DFT results

Q: What does mBEEF give for Mo4ReS9Te [Cm, monoclinic]?
A: The density of states within about 0.4 eV of the Fermi level is 0.469 states/eV per atom, the spin polarisation near the Fermi level is 4.18 % and the largest spin moment on one atom is 0.396 μB.

Task: estimate the SCAN result for Hf2TiVO8 [Pmm2, orthorhombic] (under an applied pressure of 3 GPa).
Answer: density of states within about 0.4 eV of the Fermi level 0.122 states/eV per atom, spin polarisation near the Fermi level 99.03 % and largest spin moment on one atom 1.020 μB